First-principles data

When the gas-phase reaction Mn(tfac)2 → Mn(tfac) + tfac (tfac: trifluoroacetylacetonato) is calculated with a collision-limit estimate on PBE0-D3(BJ) (remark: not checked against measurements), the log10 of the upper limit to the high-pressure-limit rate constant (s⁻¹) at 200 °C is -28.5, the log10 of the upper limit to the high-pressure-limit rate constant (s⁻¹) at 300 °C is -19.9 and the log10 of the upper limit to the high-pressure-limit rate constant (s⁻¹) at 400 °C is -13.9.
We ran HSE06 on r2SCAN geometries on an O atom (bonded to 3 In and 1 Ga; 3.90 Å from the defect) at an O vacancy holding one H (charge +1; as H on metal; the missing O was bonded to 3 In; nearest metals In at 1.9 Å, In at 2.2 Å, In at 2.3 Å, Ga at 2.9 Å and Ga at 3.5 Å) in amorphous InGaZnO4 (cooled at 3 K/ps) (remark: such values missed their lab check; a learned potential made the glass) and found that its ¹⁷O quadrupole coupling constant (C_Q) is 2.29 MHz.
We ran LAK on r2SCAN geometries on a Zn atom (bonded to 4 O and 1 H; to 4 O without the defect; 1.92 Å from the defect) at interstitial H (charge -1; as H on metal; nearest metals Ga at 1.6 Å, Zn at 1.9 Å, Ga at 2.5 Å, Zn at 3.2 Å and Zn at 3.5 Å) in amorphous mixed oxide of indium, gallium and zinc in the atomic proportions 1:3:6 (remark: such values missed their lab check; a learned potential made the glass; usually not the lowest form at this charge) and found that its ⁶⁷Zn quadrupole coupling constant (C_Q) is -18.2 MHz.
We ran transition-state theory on HSE06-D3(BJ)//r2SCAN+rVV10 on the reaction N (adatom) + Ge (top layer) → N (top layer) + Ge (adatom) (an adatom's exchange into the top layer) on bare Ge(001)-2×1 surface (2.56 nm² slab cell) (remark: not checked against measurements) and found that its log10 k (s⁻¹) for barrier crossing starting from an intermediate, 300 °C is 8.4, its log10 k (s⁻¹) for barrier crossing starting from an intermediate, 400 °C is 9.0 and its log10 k (s⁻¹) for barrier crossing starting from an intermediate, 500 °C is 9.5.
We ran transition-state theory on rev-vdW-DF2//r2SCAN+rVV10 on HfCl4 adsorbed on a full inhibitor layer of aniline (bound by aniline → C6H6N* + ½ H2; 2.6 per nm²), less one molecule per cell, on bare Mo(110) (1.54 nm² cell) (remark: not checked against measurements; with estimated vibrations) and found that its activation energy of non-dissociative desorption at 250 °C (Arrhenius) is 2.42 eV, its base-10 logarithm of the rate constant for desorption of the intact molecule in s⁻¹ at 150 °C is -11.7, its base-10 logarithm of the rate constant for desorption of the intact molecule in s⁻¹ at 250 °C is -6.2 and its base-10 logarithm of the rate constant for desorption of the intact molecule in s⁻¹ at 350 °C is -2.4.
When a substitutional antimony impurity at the silicon site in β-silicon nitride (P63/m, No. 176) (total spin moment of 0 μB in the +1 charge state and 1 μB in the 0 charge state) is calculated with DFT-HSE06 (remark: one charge is never the lowest (negative U); such energies were too low in their lab check), the E_em for electron capture at q = +1 (vertical, if radiative) is 1.17 eV, the E_abs for electron photoemission to the conduction band from q = 0 (vertical) is 3.66 eV, the vertical PL energy, valence band hole captured by the defect at q = 0 is 2.11 eV and the vertical optical ionization energy, hole to the valence band, initial charge state +1 is 4.60 eV.
We ran CCSD(T)//ωB97X-D3(BJ) on the gas-phase dissociative electron attachment e⁻ + Co(OAc) → Co⁻ + OAc (remark: not checked against measurements; spin-contaminated) and found that its thermochemical threshold at 0 K is 2.96 eV.
When the intrinsic stacking fault on (111) in a random fcc Al0.917Li0.083 alloy (without segregation) is calculated with PBEsol on r2SCAN geometries (remark: the same calculation in r2SCAN missed its lab check), the planar fault energy is 128 mJ/m².
When a surface F atom (bonded to 2 Hf; 1.1 Å below the adsorbate-free surface's top heavy atom; one of 2 alike) beside intact adsorbed SiMe3Cl on F-terminated m-HfO2(-111) (18.3 F nm⁻²) (adsorbed at an areal density of 0.76/nm²) is calculated with HSE06 ΔSCF on r2SCAN+rVV10 geometries (remark: its lab check passed, but had no case like this; the surface is metastable, as it has a lower form; a bond of the surface opens), the BE(F 1s) relative to E_vac of the surface prior to adsorption (single-line experimental calibration) is 692.93 eV.
When antipolar orthorhombic (Pbca) HfO2 with Ce on 12.5% of the cation sites, with the dopants filling adjacent cation planes in turn, normal to the polar phase's a axis (Hf28Ce4O64 supercell, zero stress) is calculated with HSE06 on r2SCAN+rVV10 geometries (remark: not checked against measurements), the calculated bandgap (counting any defect levels) is 3.9 eV.
We ran DFT-r2SCAN on Ti-substituted Pca2₁ ZrO2, 6.25% of cation sites (biaxially strained (0%) (001) film, single Zr30Ti2O64 SQS, coherent polarization reversal, O-crossing path through Pbcm (cation planes traversed)) (remark: not checked against measurements) and found that its activation barrier for ferroelectric switching is 136.2 meV per formula unit, its end-point energy difference of the switching path (final minus initial) at fixed dopant arrangement is 0.2 meV per formula unit and its ½ΔP on switching, c-axis component is 71.4 μC/cm².
When the gas-phase reaction Mg(acac)2(C2H4) → Mg(acac)2 + C2H4 (acac: acetylacetonato) is calculated with PBE0-D3(BJ) (remark: a ligand is only loosely held), the Mg-C bond length to the leaving ligand in the reactant is 3.422 angstrom, the total Mayer-Wiberg bond order to the leaving ligand is 0.00, the Bader charge of the leaving ligand in the reactant is 0.01 e and the electronic dissociation energy to unrelaxed fragments is 20 kJ/mol.